Simulation summary

tetragonal RuSn₂(100) surface (I4/mcm), film 6.4 angstroms in thickness; r²SCAN; workfunction 4.06 eV
Cs2In2As2O (C2/m), (110) surface, 12.1 Å film; PBEsol; EA 2.48 eV